Computed values

Ni3FeSe4 [P-43m] | r2SCAN+U and HSE06 | longitudinal e_max: 0.39 C/m² | largest longitudinal piezoelectric modulus d: 12.2 pC/N | largest shear piezoelectric modulus d: 19.5 pC/N | abs(d_h): 1.7 pC/N | maximum longitudinal g coefficient: 125 mV m/N | largest squared electromechanical coupling coefficient for thickness vibration: 3.2 %
RbSb(SO₄)F₂ [No. 33] | r²SCAN | longitudinal e_max: 0.18 C/m² | largest longitudinal piezoelectric modulus d: 8.5 pC/N | abs(d_h): 6.3 pC/N | maximum longitudinal g coefficient: 117 mV m/N | largest squared electromechanical coupling coefficient for thickness vibration: 1.3 % | maximum e_31,f: 0.30 C/m²
lithium chromate(V) (Li₃CrO₄) [No. 19] | r2SCAN+U and HSE06 | longitudinal e_max: 0.02 C/m² | largest longitudinal piezoelectric modulus d: 0.2 pC/N | largest shear piezoelectric modulus d: 2.4 pC/N | abs(d_h): 0.0 pC/N | maximum longitudinal g coefficient: 3.0 mV m/N | largest squared electromechanical coupling coefficient for thickness vibration: 0.0 %
CaMg2SbAs [P3m1] | r2SCAN+rVV10 and r2SCAN | longitudinal e_max: 0.10 C/m² | largest longitudinal piezoelectric modulus d: 1.3 pC/N | largest shear piezoelectric modulus d: 2.3 pC/N | abs(d_h): 0.5 pC/N | maximum longitudinal g coefficient: 10.1 mV m/N | largest squared electromechanical coupling coefficient for thickness vibration: 0.1 %